Simulation summary

## Zr2AuAg (Pmmm)
AM05 results
density of states within about 0.2 eV of the Fermi level: 0.996 states/eV per atom
mean Fermi velocity: 4.524 10⁵ m/s

## BeCu4S4Te (R3m)
DFT-PBEsol results
remark: without LO-TO splitting
highest zone-center phonon: 532 cm⁻¹

## NiCu<sub>2</sub>Al<sub>3</sub> (Cmmm)
DFT (r2SCAN) results
phonon-limited resistivity at 300 K: 6.0 μΩ cm

## Li<sub>2</sub>ZnI<sub>4</sub> (Cmmm)
DFT-PBEsol results
remark: doubtful: two programs disagree under PBEsol; without LO-TO splitting
highest zone-center phonon: 290 cm⁻¹

## CaHfSb2 (R3m)
DFT-PBEsol results
volume: 27.3 Å³ per atom

## ScRhAgAu (Pmmm)
PET-MAD-S 1.6 (machine-learned potential) results
volume: 16.6 Å³ per atom

## MgCd<sub>3</sub>HgS<sub>5</sub> (R3m)
DFT-PBEsol results
volume: 24.4 Å³ per atom

## ZrMo<sub>2</sub>O<sub>8</sub> (P-3m1)
optB88-vdW results
remark: doubtful: it relaxed to a cell whose proportions differ from the given one's by over 8%
formation energy: -2.62 eV per atom